Task: estimate the r²SCAN+rVV10 result for one HF molecule on free-standing monolayer 1H-MoS2 with one S vacancy in the upper face (in its physisorption well on the upper side).
Answer: height of its centre of mass above the sheet's mid-plane 3.33 Å, lateral distance of its centre of mass from the defect's centre 0.03 Å, angle between the line from the molecule's F to its H and the normal that points away from the sheet 178 degrees, Bader charge of the molecule -0.09 e, shortest distance from the molecule's H to the sheet's Mo 3.01 Å and F-H bond length in the molecule 0.944 Å

Task: estimate the r²SCAN+rVV10 result for one H2 molecule on free-standing monolayer h-BN with a ten-atom hole (two fused rings) whose 8 rim atoms each carry one H (permeation TS, relaxed defect asymmetric about the sheet plane, one side designated upper).
Answer: height of its centre of mass above the sheet's mid-plane 0.02 Å, lateral distance of its centre of mass from the defect's centre 0.29 Å, acute angle between the molecule's axis and the sheet's normal 29 degrees, Bader charge of the molecule 0.00 e, shortest distance from the molecule's H to the sheet's H 2.15 Å and H-H bond length in the molecule 0.743 Å